PBEsol run on Ag₃Bi in No. 221 finished: DOS near EF (about ±0.2 eV) = 0.294 states/eV per atom, average vF = 11.02 10⁵ m/s
LDA run on MnP-type PtGe, +0.8% (001) biaxial strain finished: DOS near EF (about ±0.2 eV) = 0.250 states/eV per atom
AM05 run on NiAl₂ in No. 164, +0.5% (0001) biaxial strain finished: DOS near EF (about ±0.2 eV) = 0.424 states/eV per atom
PW91 run on RuNi in No. 166 finished: DOS near EF (about ±0.2 eV) = 1.279 states/eV per atom, average vF = 3.804 10⁵ m/s
PBE+SOC run on PtAgCu₃ in No. 8, +2.25% [010]/[001] shear strain finished: DOS near EF (about ±0.2 eV) = 0.356 states/eV per atom
PBE run on TaNbAsP in No. 44, (100) in-plane biaxial strain of -2.4%, no out-of-plane cell relaxation (remark: doubtful: the k-mesh, or the interpolation on it, may be too coarse) finished: DOS near EF (about ±0.2 eV) = 0.135 states/eV per atom
SCAN run on Ti2SiGe in Pmma finished: DOS near EF (about ±0.2 eV) = 0.398 states/eV per atom
TPSS run on Nb2Ti2CN3 in Cmmm, -2.25% uniaxial strain along [001], other dimensions held finished: DOS near EF (about ±0.2 eV) = 0.399 states/eV per atom, E_strained − E_unstrained = 9.372 meV per atom, applied uniaxial stress (σ > 0 for tension) = -11.86 GPa
PBE run on B2 TiCu in Pm-3m, started as CsCl type finished: DOS near EF (about ±0.2 eV) = 1.923 states/eV per atom, average vF = 1.927 10⁵ m/s, ΔE (vs. P6̄m2 phase) = -139.4 meV per atom
PBE run on RuCoSi2 in P4/mmm, at 9 GPa finished: DOS near EF (about ±0.2 eV) = 0.437 states/eV per atom
LAK run on Cu₂TlTe₂ in No. 139, +1% (001) biaxial strain finished: DOS near EF (about ±0.2 eV) = 0.370 states/eV per atom, E_strained − E_unstrained = 0.465 meV per atom, half-trace of the in-plane stress tensor (compression negative) = 0.525 GPa
WC run on MgNiPCl in No. 119 finished: DOS near EF (about ±0.2 eV) = 0.737 states/eV per atom
optB86b-vdW run on Ti₂CrN₃ in No. 71, +1.6% (001) biaxial strain finished: DOS near EF (about ±0.2 eV) = 0.399 states/eV per atom, spin polarization near EF = -18.81 %, maximum spin magnetic moment on a single atom = 2.093 μ_B
r2SCAN run on PbHgSe2 in R-3m (remark: doubtful) finished: DOS near EF (about ±0.2 eV) = 0.100 states/eV per atom
PBEsol run on Mo₃Co₃SnGeSi₂ in No. 6 finished: DOS near EF (about ±0.2 eV) = 0.865 states/eV per atom
PBEsol run on Mn₃ZnTe₄ in No. 215 finished: DOS near EF (about ±0.2 eV) = 0.386 states/eV per atom, spin polarization near EF = -60.59 %, maximum spin magnetic moment on a single atom = 4.155 μ_B
PBE run on AuGaSe2 in I222, on the lattice of TlGaSe2 (remark: doubtful) finished: DOS near EF (about ±0.2 eV) = 0.275 states/eV per atom
PBEsol run on Si₅C₃Ge₂ in No. 160, -1% (0001) biaxial strain finished: DOS near EF (about ±0.2 eV) = 0.241 states/eV per atom
PBE run on Co₃Ge₂S₂ in No. 166, ε_[0001] = +2.4%, uniaxial finished: DOS near EF (about ±0.2 eV) = 0.676 states/eV per atom
PBE run on WP2 in C2/m, -0.5% biaxial strain in the (010) plane finished: DOS near EF (about ±0.2 eV) = 0.266 states/eV per atom
PBEsol run on WMoSi in P3m1 finished: DOS near EF (about ±0.2 eV) = 0.769 states/eV per atom, average vF = 3.305 10⁵ m/s
vdW-DF-cx run on PdAg₃Au₂Sn₂ in No. 6 finished: DOS near EF (about ±0.2 eV) = 0.298 states/eV per atom
LDA run on CrMoN2 in P-3m1, +1.2% biaxial strain in the (0001) plane (remark: doubtful) finished: DOS near EF (about ±0.2 eV) = 0.653 states/eV per atom, average vF = 4.420 10⁵ m/s, E_strained − E_unstrained = 5.886 meV per atom, half-trace of the in-plane stress tensor (compression negative) = 8.541 GPa
LDA run on Li6CO in P-6m2 finished: DOS near EF (about ±0.2 eV) = 0.113 states/eV per atom